Simulation summary

formula, space group, case, theory, remark, result
Ni-Cu-Al compound Ni3CuAl6, P3m1, -, SevenNet-0 (machine-learned potential), -, formation energy -0.53 eV/atom
Cs2NaLiSe2 (cesium sodium lithium selenide), P-4m2, -, B3LYP, -, computed band gap 3.79 eV
SrCaSi4 (strontium calcium silicide), P-3m1, "Cd on the Ca site, 1 in 4", PBEsol, -, density of states within about 0.4 eV of the Fermi level 0.246 states/eV per atom
SrCa2Te3 (strontium calcium telluride), P-3m1, "(10-10) face, 11.8 Å film", HSE12s+SOC, -, computed smallest direct gap 1.068 eV
ScTiNi, P-62m, "Mg substituting for Sc, 1 in 9", r2SCAN, -, lattice constant a 6.311 Å; lattice constant c 4.346 Å; mean distance from the doped site to its 15 nearest neighbours 3.055 Å; change in volume per atom -0.642 %
Cu10In5B5Se18Br2, P1, close pair, optPBE-vdW, doubtful: it includes the strain energy of another functional's geometry, interaction energy of the pair (negative for attraction) -0.831 eV
Mo-Rh-Co compound MoRhCo2, P3m1, "(11-20) face, 5.3 Å film", LDA, -, magnetic moment 0.83 μB/atom
LiCu2TaS4 (lithium copper tantalum sulfide), P-42m, -, r2SCAN, -, formation energy -0.95 eV/atom
Hf2Ni2AlSb (hafnium nickel aluminum antimonide), I-42d, -, r²SCAN+rVV10, -, volume 17.7 Å³/atom
MgHg2ZnTe4, P3m1, "Ag substituting for Zn, 1 in 4", HSE06, -, computed widest gap near the Fermi level 0.818 eV; computed gap between filled and empty levels 0.000 eV
TiWPt2Si4 (titanium tungsten platinum silicide), P4/mmm, "vanadium on the Ti site, 1 in 4", r²SCAN+D3(BJ), -, density of states within about 0.4 eV of the Fermi level 0.446 states/eV per atom; spin polarisation near the Fermi level 3.61 %; net spin moment of the cell 1.997 μB; largest spin moment on one atom 1.448 μB
Na5AuBr3Cl, Cm, -, r2SCAN, -, hole mass (harmonic mean over directions) 1.355 m_e; energy of mixing from Na5AuCl4 and Na5AuBr4 in the C2/m structure 2.675 meV/atom
Nb-Au compound Nb3Au2, I4/mmm, "Co on the Au site, 10% Co", r²SCAN+rVV10, -, density of states within about 0.4 eV of the Fermi level 0.685 states/eV per atom
Hf2Co12Si7 (hafnium cobalt silicide), P-6, -, OFR2, -, computed gap between filled and empty levels 0.000 eV
In5Ga3As8 (indium gallium arsenide), Pm, "neutral vacant As site (site 5 of 8), 32-atom cell", r2SCAN, -, mean outward shift of the defect site's first shell of neighbours -0.153 Å; largest shift of a host atom 0.556 Å
Ti-Ta-W compound TiTa2W8, -, "slab cut parallel to the (001) plane, about 14 Å thick (on the ordered crystal's own axes), with Mo for the outermost W", HSE06, -, computed band gap 0.00 eV
Cu4MnTe4 (copper manganese telluride), I-42m, "(001) face, 11.8 Å film", HSE06, -, magnetic moment 0.36 μB/atom
Mg-Au-Zn compound Mg3Au2Zn4, C2/m, "(010) face, 6.4 Å film", PBEsol, -, work function 4.18 eV
molybdenum triiodide (MoI3), Pmmn, -, rVV10, -, largest spin moment on one atom 1.829 μB
Cd2GeAs4, Pnma, "Ga on the Ge site, 1 in 4", r2SCAN, -, substitution energy -0.19 eV
V8Au, I4/mmm, -, HSE06, -, density of states within about 0.2 eV of the Fermi level 0.702 states/eV per atom
Hf2CBi, P63/mmc, "(11-20) surface, 3.4 Å film", r²SCAN+SOC, doubtful: it includes the strain energy of another functional's geometry, surface energy 1.25 J/m2
Cs2TaOCl5, I4mm, "neutral Cs vacancy, 36-atom cell", rev-vdW-DF2, -, net spin moment of the cell 0.989 μB; largest spin moment on one atom 0.155 μB
D022 niobium trialuminide, -, "Bi on the Nb site, 1 in 9", r2SCAN, -, substitution energy 6.19 eV